Calculations on MoTe2 (molybdenum(IV) telluride) (P2_1/m, No. 11) with SCAN yield a density of states within about 0.4 eV of the Fermi level of 0.289 states/eV per atom.